Calculated properties

compound	space group	case	method	result
Li2Fe3ScTe6	P-31m	double counting: fixed, bands: pbesol, kelvin: 600	PBEsol+DMFT at 600 K with a fixed double counting	magnetic ions' share of the states at the poorer edge of the gap by DMFT, taken as 0 if there is no gap or a wide band sets it 0.00 %; mean lasting moment of the Fe atoms by DMFT 2.90 μB
tetragonal RuRh$_{2}$O$_{6}$	P4$_{2}$/mnm	double counting: following, bands: pbesol, kelvin: 600	PBEsol+DMFT at 600 K	magnetic ions' share of the states at the poorer edge of the gap by DMFT, taken as 0 if there is no gap or a wide band sets it 0.00 %; quasiparticle weight by DMFT 0.00
hexagonal Al$_{5}$Mn	P$\bar{6}$2m	-	PBEsol+DMFT at 600 K with a fixed double counting	magnetic ions' share of the states at the poorer edge of the gap by DMFT, taken as 0 if there is no gap or a wide band sets it 0.00 %; mean lasting moment of the Mn atoms by DMFT 0.57 μB
monoclinic ordered CaFeAs$_{1.5}$P$_{0.5}$	Pm	double counting: fixed, bands: pbesol, kelvin: 600	PBEsol+DMFT at 600 K with a fixed double counting	magnetic ions' share of the states at the poorer edge of the gap by DMFT, taken as 0 if there is no gap or a wide band sets it 0.00 %